formula & case & functional & remark & result \\
\hline
adlayer of AlF on the Al termination of Ni$_2$Al$_3$(10-11) & surface cell area 1.21 nm² & rev-vdW-DF2 & not checked against measurements; lies above a mixture of thinner and denser layers in rev-vdW-DF2 & mean adsorption energy per adsorbate (negative if bound) (2.5 per nm²) -1.94 eV; mean adsorption energy per adsorbate (negative if bound) (4.1 per nm²) -1.84 eV; mean adsorption energy per adsorbate (negative if bound) (6.6 per nm²) -1.94 eV \\
adlayer of chd on Rh(100) & 1.82 nm² cell, chd: 1,3-cyclohexadiene & RPBE//rev-vdW-DF2 & not checked against measurements; a forced packing, past saturation & mean adsorption energy per adsorbate (negative if bound) (3.3 per nm²) 0.09 eV \\
adlayer of cod on Al/Cu-terminated η2-CuAl(001) (axes b < c < a) & 1.48 nm² cell, cod: 1,5-cyclooctadiene & r²SCAN+rVV10//rev-vdW-DF2 & not checked against measurements; a forced packing, past saturation; may be too high, as it was run without spin & mean adsorption energy per adsorbate (negative if bound) (3.4 per nm²) -0.87 eV; mean adsorption energy per adsorbate (negative if bound) (4.1 per nm²) -0.22 eV \\
adlayer of chd on Ir(100) & 1.19 nm² cell, chd: 1,3-cyclohexadiene & r²SCAN+rVV10//rev-vdW-DF2 & not checked against measurements; at best metastable in rev-vdW-DF2; a forced packing, past saturation & mean adsorption energy per adsorbate (negative if bound) (4.2 per nm²) -1.60 eV; mean adsorption energy per adsorbate (negative if bound) (5.0 per nm²) -0.85 eV \\
MoO$_3$ adsorbed on Mo(321) & surface cell area 1.11 nm² & optB88-vdW//rev-vdW-DF2 & not checked against measurements; at best metastable in rev-vdW-DF2 & mean adsorption energy per adsorbate (negative if bound) (5.4 per nm²) -6.43 eV \\